DFT results

Task: estimate the r²SCAN result for Fr11RbH4Cl8 (space group P3m1).
Answer: computed largest energy gap near the Fermi level 3.078 eV and computed HOMO-LUMO energy gap ΔE$_{HL}$ 3.078 eV

Q: What does r²SCAN give for a neutral O vacancy in SrHfO3 (space group R-3) (30-atom cell)?
A: The computed largest energy gap near the Fermi level is 2.934 eV and the computed HOMO-LUMO energy gap ΔE$_{HL}$ is 1.551 eV.
Experiment gives undoped SrHfO3 (cubic perovskite, Pm-3m) a band gap of 6.1 eV.

Task: estimate the r2SCAN+rVV10 result for Bi3Sb3Se2Te7 (space group Cm).
Answer: computed largest energy gap near the Fermi level 0.623 eV and computed HOMO-LUMO energy gap ΔE$_{HL}$ 0.623 eV

Task: estimate the HSE06+D3(BJ) result for substitutional phosphorus on the selenium site (site 2 of 4) in orthorhombic InGa$_3$Se$_4$ (space group Pmm2, #25) (1 out of 16) (remark: doubtful: the moment doesn't fit the electron count, so bands are partly filled on this k-mesh).
Answer: computed largest energy gap near the Fermi level 1.021 eV, computed HOMO-LUMO energy gap ΔE$_{HL}$ 0.000 eV, total magnetic moment per cell 0.500 Bohr magnetons and highest spin moment of any atom 0.138 Bohr magnetons

Task: estimate the MGGAC result for trigonal NaTi$_2$Cl$_6$ (space group P$\bar{3}$1m, #162).
Answer: computed largest energy gap near the Fermi level 0.694 eV and computed HOMO-LUMO energy gap ΔE$_{HL}$ 0.000 eV

Q: What does r2SCANh give for monoclinic SrAl$_4$O$_7$ (strontium dialuminate) (space group C2/c, #15)?
A: The computed largest energy gap near the Fermi level is 5.325 eV and the computed HOMO-LUMO energy gap ΔE$_{HL}$ is 5.325 eV.
Experimentally, SrAl4O7 (C2/c) has an optical gap of 5.11 eV (powder, doped with 15% Dy3+, combustion synthesis, UV absorption).

Q: What does optPBE-vdW give for monoclinic Ag$_2$Ga$_2$STe$_3$ (space group C2, #5)?
A: The computed largest energy gap near the Fermi level is 0.441 eV and the computed HOMO-LUMO energy gap ΔE$_{HL}$ is 0.441 eV.

Task: estimate the r2SCAN+rVV10 result for substitutional nitrogen on the oxygen site (4-fold site) in pyroxene NaMnGe$_2$O$_6$ (x_N = 8.33%).
Answer: computed largest energy gap near the Fermi level 0.731 eV and computed HOMO-LUMO energy gap ΔE$_{HL}$ 0.731 eV

Q: What does HSE give for substitutional iridium on the copper site in roquesite (copper indium disulfide) (1 out of 8) (remark: doubtful: a hybrid seldom loses a moment, so this one has probably kept a false state from its start)?
A: The computed largest energy gap near the Fermi level is 0.601 eV, the computed HOMO-LUMO energy gap ΔE$_{HL}$ is 0.000 eV, the total magnetic moment per cell is 0.000 Bohr magnetons and the highest spin moment of any atom is 0.001 Bohr magnetons.
Experiment gives undoped CuInS2 (chalcopyrite, I-42d) a band gap of 1.53 eV (300 K).

Task: estimate the WC result for monoclinic Ge$_8$SSe$_2$Te$_5$ (space group Pm, #6).
Answer: computed largest energy gap near the Fermi level 0.339 eV and computed HOMO-LUMO energy gap ΔE$_{HL}$ 0.339 eV

Q: What does HISS give for monoclinic Mg$_2$Sc$_3$GaO$_8$ (space group Cm, #8)?
A: The computed largest energy gap near the Fermi level is 6.091 eV and the computed HOMO-LUMO energy gap ΔE$_{HL}$ is 6.091 eV.

Q: What does HSE give for titanite-type CaAlSiO$_4$F?
A: The computed largest energy gap near the Fermi level is 7.235 eV and the computed HOMO-LUMO energy gap ΔE$_{HL}$ is 7.235 eV.